| Crystal | System | Functional | Remark | Size of its energy difference between the two domains [eV] |
|---|---|---|---|---|
| Al in place of Hf paired with a vacancy of O at the head-to-tail 90° domain wall on (011) in polar orthorhombic (Pca21) HfO2 | a twin that exchanges b and c, by the operation (a,c,b), charge +1, defect at (0.5, 0, 0.5) and (0.25, -0.25, 0.75) of the non-polar parent's cell, 3-fold O site, one defect per 74 Å² of wall | r2SCAN on r2SCAN+rVV10 geometries | not checked against measurements; the periodic cell distorts the wall's potential step; uncorrected for its images' field, which can attract the wall | 0.930 |
| yttrium substituted on the hafnium site at the 180° domain wall on (010) in ferroelectric Pca2_1 HfO$_{2}$ | tetragonal pattern kept, polar layers in register, -2% biaxial strain across the polar axis, charge -1, defect at (0, 0, 0) of the non-polar parent cell, one defect per 52 Å² of wall | LDA on r2SCAN+rVV10 geometries | not checked against measurements; uncorrected for its images' field, which can attract the wall | 0.000 |